DFT results

| compound | space group | method | shear modulus [GPa] | Young's modulus [GPa] |
|---|---|---|---|---|
| PtV2O6 | C2/c, #15 | r²SCAN+U | 26 | 68 |
| Ga5As4 | I-4m2, #119 | r²SCAN+rVV10 | 41 | 102 |
| MgZn3O4 | Pmn21, #31 | DFT (r2SCAN) | 44 | 119 |
| Ca3In2N3 | I4/mmm, #139 | DFT (r2SCAN) | 43 | 108 |
| KLaTeSe | R3m, #160 | r²SCAN+rVV10 | 20 | 49 |
| InRe3N6 | P-62m, #189 | DFT (r2SCAN) | 74 | 197 |
| Ba5Co5O13F | Cc, #9 | r²SCAN+U | 45 | 117 |
| AgPHSF | P21/c | DFT (r2SCAN) | 11 | 28 |
| Ba9Sb2Te6 | R-3, #148 | r²SCAN+rVV10 | 14 | 36 |
| InSe | P-3m1, #164 | r²SCAN+rVV10 | 15 | 39 |
| NaPd6Au | Fm-3m | DFT (r2SCAN) | 47 | 126 |
| CaNdNiTaO6 | P-1, #2 | r²SCAN+U | 78 | 203 |
| Sn2O3 | Pca21, #29 | r²SCAN+rVV10 | 37 | 89 |
| Pt5Ga3 | Cmmm, #65 | DFT (r2SCAN) | 51 | 142 |
| Li2Sr2ScGaN4 | P21, #4 | DFT (r2SCAN) | 59 | 145 |
| AsTe2 | C2/m | r²SCAN+rVV10 | 14 | 36 |
| Cd14GeTe16 | I-42m, #121 | r²SCAN+rVV10 | 13 | 36 |
| ScTiSb | P4/nmm, #129 | r²SCAN+rVV10 | 49 | 126 |
| Mg2SnGeN4 | I-4 | DFT (r2SCAN) | 76 | 194 |
| Ca3VO4 | Pm-3m, #221 | r²SCAN+U | 89 | 216 |
| Ca4Bi9CdSbO30 | P312 | r²SCAN+rVV10 | 45 | 118 |
| Li4Ca3Si2N6 | P-1, #2 | DFT (r2SCAN) | 83 | 195 |
| ScTaAl2 | P4/mmm, #123 | DFT (r2SCAN) | 77 | 190 |
| NdYN2 | Pna21, #33 | DFT (r2SCAN) | 39 | 107 |